Computed values

N_O accompanied by added F near the interface of an a-SiO2 layer on a-InGaZnO4 (model #2), 1.5 Å deep in a-InGaZnO4, measured from interface 1 / DFT-HSE06 (remark: one site in one model; includes a wider rearrangement of the stack; not checked against measurements) / E_b(F) referenced to F interstitial 7.0 Å inside a-InGaZnO4, bound > 0, E_F = midgap of a-InGaZnO4: 1.39 eV / E_bind (> 0 if bound) relative to interstitial F 7.0 Å into amorphous InGaZnO4, E_F at CBM (a-InGaZnO4): 0.41 eV